{"compound": "CsY2Te3", "space_group": "P-3m1", "system": "(01-13) facet", "method": "r2SCAN+rVV10", "electron work function [eV]": 2.41}
{"compound": "In2Ti4N3", "space_group": "R-3m", "system": "(0001) facet", "method": "r2SCAN", "electron work function [eV]": 3.89}
{"compound": "ordered NiGe0.75Si0.25", "space_group": "P2_1/m", "system": "(011) facet, no spin", "method": "r2SCAN+rVV10", "electron work function [eV]": 4.75}
{"compound": "Cr", "space_group": "Im-3m", "system": "(100) surface", "method": "r2SCAN", "electron work function [eV]": 3.73, "experiment": "work function = 4.46 eV (single crystal, (100) face)"}
{"compound": "FeGa", "space_group": "Pmna", "system": "(112) surface", "method": "r2SCAN", "electron work function [eV]": 4.53}
{"compound": "Ba2Ca3B2C3N4", "space_group": "Fmmm", "system": "(110) facet", "method": "r2SCAN", "electron work function [eV]": 1.61}
{"compound": "Pd3Al5", "space_group": "R-3m", "system": "(10-14) surface", "method": "r2SCAN", "electron work function [eV]": 4.27}
{"compound": "L21 Cu2TiIn", "system": "(210) facet", "method": "r2SCAN", "electron work function [eV]": 4.24}
{"compound": "WSi", "space_group": "P4/nmm", "system": "(110) facet", "method": "r2SCAN", "electron work function [eV]": 4.52}
{"compound": "MnGaGe", "space_group": "P4/nmm", "system": "(111) surface", "method": "r2SCAN", "electron work function [eV]": 4.31}
{"compound": "Ca3Pt2", "space_group": "P4/mbm", "system": "(100) facet", "method": "r2SCAN", "electron work function [eV]": 2.88}
{"compound": "Sc5Zr2Ta3Os10", "space_group": "I4/mmm", "system": "(112) facet", "method": "r2SCAN", "electron work function [eV]": 3.65}